{"compound": "MgLuNO", "space_group": "P4/mmm", "method": "LAK", "volume [Å³ per atom]": 12.2}
{"compound": "CsWBr6", "space_group": "R-3m", "system": "+3% biaxial strain in the (0001) plane", "method": "DFT (r2SCAN)", "lattice constant a [Å]": 10.55, "lattice constant c [Å]": 9.148, "density [g/cm³]": 4.497, "mean distance to the nearest neighbour [Å]": 2.651, "shortest distance from W to its first shell of neighbours [Å]": 2.495, "longest distance from W to its first shell of neighbours [Å]": 2.495}
{"compound": "AlBAsSb", "space_group": "R3m", "method": "SevenNet-0 (machine-learned potential)", "remark": "doubtful: it relaxed to a cell whose proportions differ from the given one's by over 8%; without LO-TO splitting", "highest zone-center phonon frequency [cm⁻¹]": 567}
{"compound": "Sr4Pd4Sb3As", "space_group": "Imm2", "method": "hybrid DFT (HSE06)", "energy of mixing from SrPdSb and SrPdAs in the P63/mmc structure [meV/atom]": 8.094}
{"compound": "Ga₂Al₂AsSb₃", "space_group": "P3m1", "method": "optPBE-vdW", "volume [Å³ per atom]": 28.9}
{"compound": "La₂N", "space_group": "P3̄m1", "method": "WC", "formation energy [eV per atom]": -0.93}
{"compound": "In2STe2", "space_group": "Cc", "method": "DFT (r2SCAN)", "volume [Å³ per atom]": 34.4}
{"compound": "NaRa₂O₆I", "space_group": "Fm3̄m", "method": "hybrid DFT (HSE06)", "bulk modulus [GPa]": 79}
{"compound": "Pd6AgAu3In2", "space_group": "Cm", "method": "PET-MAD-S 1.6 (machine-learned potential)", "formation energy [eV per atom]": -0.34}
{"compound": "Sc₄Cu₄O₄SSe₃", "space_group": "P4mm", "method": "DFT (r2SCAN)", "remark": "doubtful", "hole mass (harmonic mean over directions) [m_e]": 0.663}
{"compound": "ZrTiRu", "space_group": "I4mm", "method": "PET-OMat-S (machine-learned potential)", "shear modulus (Hill average) [GPa]": 60.90, "Young's modulus (Hill average) [GPa]": 160.4, "elastic constant C11 [GPa]": 265.0, "elastic constant C12 [GPa]": 86.11, "elastic constant C13 [GPa]": 101.5, "elastic constant C33 [GPa]": 208.0}
{"compound": "Y₂AuCu₃", "space_group": "P4mm", "method": "DFT (r2SCAN)", "density of states within about 0.2 eV of the Fermi level [states/eV per atom]": 0.367, "Drude plasma energy (mean over directions) [eV]": 4.301, "Drude plasma energy (in the basal plane) [eV]": 4.659, "Drude plasma energy (along c) [eV]": 3.474, "resistivity times mean free path, ρλ (mean over directions) [10⁻¹⁶ Ω m²]": 16.83, "resistivity times mean free path, ρλ (in the basal plane) [10⁻¹⁶ Ω m²]": 14.48}
{"compound": "InGa₅Sb₆", "space_group": "P3m1", "system": "(101̄0) plane strained biaxially by -3%", "method": "PET-OMat-S (machine-learned potential)", "volume [Å³ per atom]": 29.9}
{"compound": "OsAlO₄", "space_group": "P2₁/c", "method": "DFT (r2SCAN)", "net magnetic moment [μB per atom]": 0.18}
{"compound": "ScNiGe", "space_group": "P6₃mc", "method": "PET-OMat-S (machine-learned potential)", "remark": "without LO-TO splitting", "highest zone-center phonon frequency [cm⁻¹]": 276}
{"compound": "SrRuGa3", "space_group": "I4mm", "method": "hybrid DFT (HSE06)", "remark": "doubtful: it includes the strain energy of another functional's geometry", "formation energy [eV per atom]": -0.33}